Computed values

According to DFT-PBEsol, the point defect Sc_Y⁰ in YSc2Al3N6 (space group P-3m1) (48-atom cell) has a theoretical gap between filled and empty levels of 0.040 eV.
At the DFT (LDA) level, a (10-10)-oriented Zr6ZnSb2 surface (space group P-62m) (6.6 Å film) (remark: doubtful: it includes the strain energy of another functional's geometry) shows a surface energy of 1.78 J/m².
According to hybrid DFT (HSE06), a (100) surface slab of Pd7Ni5 (about 11 Å thick, with Au for the outermost Ni) has a theoretical band gap of 0.00 eV.
At the DFT-PBEsol level, the point defect S_N (site 4 of 7) in Zr2Ti2Cr3N7 (space group R3m) (4.76% S) shows a density of states within about 0.4 eV of the Fermi level of 0.423 states/eV per atom, a spin polarisation near the Fermi level of 13.34 %, a net spin moment of the cell of 20.35 μB and a largest spin moment on one atom of 2.257 μB.
According to CHGNet 0.3.0 (machine-learned potential), Zr7TaAu2C4As2 (space group P3m1) (middle pair) (remark: doubtful: the cell, or its vacuum, may be too small for this result) has an interaction energy of the pair (negative for attraction) of 0.260 eV.
According to MACE-MPA-0+D3(BJ) (machine-learned potential), Na2HOBr (space group P2_1/m) (remark: without LO-TO splitting) has a highest zone-center phonon of 3630 cm⁻¹.
At the DFT-PBEsol level, VIn4 (space group Im-3m) shows a magnetic moment of 0.18 μB per atom.
According to DFT-PBEsol, a (0001)-oriented EuHg3 surface (space group P6_3/mmc) (10.1 Å film) (remark: not the ground state) has a surface energy of 0.64 J/m².
At the mTASK level, the point defect Cl_i⁰ in Fr2TaSCl5 (space group I4mm) (36-atom cell) shows a net spin moment of the cell of 1 μB and a largest spin moment on one atom of 0.572 μB.
At the DFT (r2SCAN) level, a (11-20)-oriented Pt2PdGe4 surface (space group R-3m) (4.0 Å film) shows a density of states within about 0.2 eV of the Fermi level of 0.587 states/eV per atom.
At the vdW-DF3-opt2 level, a sheet of HfTaSe (space group P4/nmm) (3 layers) shows a density of states within about 0.2 eV of the Fermi level of 0.608 states/eV per atom.
According to PET-OMAD-S (machine-learned potential), the point defect v_Ga⁰ (site 1 of 4) in Ga2AlNP2 (space group Cm) (36-atom cell, from the pure elements) has a formation energy of 1.01 eV.